Q: What does DFT (r2SCAN) give for an H atom (of a hydroxyl; nearest O at 0.990 and 1.78 Å; its O has Ga at 1.92 Å (which has 4 O), Ga at 1.94 Å (5 O)) at interstitial H (charge +1; as a hydroxyl; nearest metals Ga at 2.4 Å, Ga at 2.4 Å, Ga at 2.6 Å, Ga at 2.9 Å and Ga at 2.9 Å) in amorphous ternary oxide containing gallium and zinc in a mole ratio of 2 to 1 (remark: such values missed their lab check, which had only other elements; a learned potential made the glass; includes a lasting rearrangement of the glass)?
A: The ²H quadrupole coupling constant C_Q is 0.217 MHz and the electric-field-gradient (EFG) asymmetry η is 0.10.

Task: estimate the HSE06 on r2SCAN geometries result for an H atom (of a hydroxyl; nearest O at 0.970 and 2.46 Å; its O has Ga at 1.91 Å (which has 4 O), In at 2.28 Å (5 O), In at 2.61 Å (6 O)) at interstitial H (charge -1; as a hydroxyl; nearest metals Ga at 2.4 Å, In at 2.7 Å, In at 2.7 Å, In at 2.9 Å and In at 3.1 Å) in amorphous indium gallium zinc oxide with an atomic ratio of In:Ga:Zn = 4:1:1 (remark: such values missed their lab check, which had only other elements; a learned potential made the glass; metals trap two of the electrons, and in HSE06 such forms are almost never as stable as charge +1; includes a lasting rearrangement of the glass).
Answer: ²H quadrupole coupling constant C_Q 0.294 MHz and electric-field-gradient (EFG) asymmetry η 0.05

Q: What does HSE06 on r2SCAN geometries give for an H atom (of a hydroxyl; nearest O at 0.999 and 1.68 Å; its O has Ga at 1.93 Å (which has 5 O), Zn at 1.99 Å (3 O), In at 2.45 Å (5 O)) at interstitial H (charge -1; as a hydroxyl; nearest metals Ga at 2.4 Å, Zn at 2.5 Å, Ga at 2.8 Å, In at 2.8 Å and Zn at 3.0 Å) in amorphous In-Ga-Zn oxide (In:Ga:Zn = 1:4:1) (remark: such values missed their lab check, which had only other elements; a learned potential made the glass; metals trap two of the electrons, and in HSE06 such forms are almost never as stable as charge +1)?
A: The ²H quadrupole coupling constant C_Q is 0.197 MHz and the electric-field-gradient (EFG) asymmetry η is 0.07.

Q: What does HSE06 on r2SCAN geometries give for an H atom (of a hydroxyl; nearest O at 0.971 and 2.14 Å; its O has Ga at 2.03 Å (which has 5 O), Ga at 2.10 Å (5 O), In at 2.31 Å (6 O)) at interstitial H (charge +1; as a hydroxyl; nearest metals Ga at 2.5 Å, In at 2.6 Å, Ga at 2.6 Å, Ga at 2.7 Å and In at 2.8 Å) in amorphous ternary oxide containing indium and gallium in a mole ratio of 1 to 1 (remark: such values missed their lab check, which had only other elements; a learned potential made the glass; includes a lasting rearrangement of the glass)?
A: The ²H quadrupole coupling constant C_Q is 0.276 MHz and the electric-field-gradient (EFG) asymmetry η is 0.04.

Task: estimate the DFT (r2SCAN) result for an H atom (neighbours Ga at 1.53 Å (which has 3 O), In at 2.31 Å (6 O); nearest O at 2.46 and 2.47 Å) at an O vacancy with one H 4.1 Å away (charge -1; as H on metal; the missing O was bonded to 1 In and 2 Ga; the metals nearest to the vacant site are In at 1.6 Å, In at 1.6 Å, In at 2.9 Å, In at 3.2 Å and Ga at 3.5 Å) in amorphous ternary oxide containing indium and gallium in a mole ratio of 2 to 1 (remark: such values missed their lab check, which had only other elements; a learned potential made the glass; metals trap two of the electrons, and in HSE06 such forms are almost never as stable as charge +1).
Answer: ²H quadrupole coupling constant C_Q 0.087 MHz and electric-field-gradient (EFG) asymmetry η 0.20

Task: estimate the DFT (r2SCAN) result for an H atom (of a hydroxyl; nearest O at 0.987 and 1.71 Å; its O has Ga at 1.84 Å (which has 4 O), In at 2.15 Å (6 O)) at interstitial H (charge +1; as a hydroxyl; nearest metals Ga at 2.2 Å, Ga at 2.5 Å, In at 2.6 Å, Ga at 2.8 Å and Ga at 3.0 Å) in amorphous ternary oxide containing indium and gallium in a mole ratio of 1 to 5 (remark: such values missed their lab check, which had only other elements; a learned potential made the glass).
Answer: ²H quadrupole coupling constant C_Q 0.223 MHz and electric-field-gradient (EFG) asymmetry η 0.14

Q: What does LAK on r2SCAN geometries give for an H atom (of a hydroxyl; nearest O at 0.965 and 2.69 Å; its O has Zn at 2.13 Å (which has 5 O), In at 2.21 Å (6 O), Zn at 2.21 Å (5 O)) at interstitial H (charge -1; as a hydroxyl; nearest metals In at 2.7 Å, Zn at 2.7 Å, Zn at 2.7 Å, Ga at 2.9 Å and Zn at 3.0 Å) in amorphous indium gallium zinc oxide with an atomic ratio of In:Ga:Zn = 2:1:2 (remark: such values missed their lab check, which had only other elements; a learned potential made the glass; metals trap two of the electrons, and in HSE06 such forms are almost never as stable as charge +1; includes a lasting rearrangement of the glass)?
A: The ²H quadrupole coupling constant C_Q is 0.311 MHz and the electric-field-gradient (EFG) asymmetry η is 0.04.

Q: What does DFT (r2SCAN) give for an H atom (neighbours Zn at 1.68 Å (which has 4 O), Zn at 1.73 Å (4 O); nearest O at 2.52 and 2.59 Å) at interstitial H (charge -1; as H on metal; nearest metals Zn at 1.7 Å, Zn at 1.7 Å, Ga at 2.6 Å, Ga at 3.0 Å and Zn at 3.4 Å) in amorphous ternary oxide containing gallium and zinc in a mole ratio of 1 to 1 (remark: such values missed their lab check, which had only other elements; a learned potential made the glass; the structure isn't a minimum in HSE06; usually not the lowest form at this charge; the sign means little, as η is near 1)?
A: The ²H quadrupole coupling constant C_Q is -0.036 MHz and the electric-field-gradient (EFG) asymmetry η is 0.94.

Task: estimate the HSE06 on r2SCAN geometries result for an H atom (of a hydroxyl; nearest O at 0.986 and 1.89 Å; its O has Zn at 1.97 Å (which has 4 O), Zn at 1.97 Å (4 O), Zn at 2.10 Å (4 O)) at interstitial H (charge +1; as a hydroxyl; nearest metals Zn at 2.4 Å, Zn at 2.5 Å, Zn at 2.6 Å, Ga at 2.9 Å and Zn at 3.2 Å) in amorphous indium gallium zinc oxide with an atomic ratio of In:Ga:Zn = 2:1:3 (remark: such values missed their lab check, which had only other elements; a learned potential made the glass; includes a lasting rearrangement of the glass).
Answer: ²H quadrupole coupling constant C_Q 0.235 MHz and electric-field-gradient (EFG) asymmetry η 0.01

Task: estimate the DFT (r2SCAN) result for an H atom (of a hydroxyl; nearest O at 0.975 and 1.98 Å; its O has In at 2.18 Å (which has 6 O), In at 2.29 Å (6 O), In at 2.56 Å (6 O)) at interstitial H (charge +1; as a hydroxyl; nearest metals Zn at 2.5 Å, In at 2.6 Å, In at 2.7 Å, In at 2.9 Å and In at 3.1 Å) in amorphous ternary oxide containing indium and zinc in a mole ratio of 5 to 1 (remark: such values missed their lab check, which had only other elements; a learned potential made the glass).
Answer: ²H quadrupole coupling constant C_Q 0.265 MHz and electric-field-gradient (EFG) asymmetry η 0.01